orthorhombic Ba4MgSi2N6 (No. 70) by the RPA on formation and cohesion (on r2SCAN's orbitals) => cohesive energy E_coh from ACFDT-RPA 4.63 eV atom⁻¹, formation energy in the random phase approximation -1.08 eV atom⁻¹
rutile TaO2 (P42/mnm) by the RPA on formation and cohesion (on r2SCAN's orbitals) => cohesive energy E_coh from ACFDT-RPA 7.04 eV atom⁻¹, formation energy in the random phase approximation -2.71 eV atom⁻¹
monoclinic (NH4)2(H3PO4)(SO4) (No. 7) by the RPA on formation and cohesion (on r2SCAN's orbitals) => cohesive energy E_coh from ACFDT-RPA 3.73 eV atom⁻¹, formation energy in the random phase approximation -1.09 eV atom⁻¹
rhombohedral Mn3FeS6 (No. 148) by the RPA on formation and cohesion (on r2SCAN's orbitals) => cohesive energy E_coh from ACFDT-RPA 3.54 eV atom⁻¹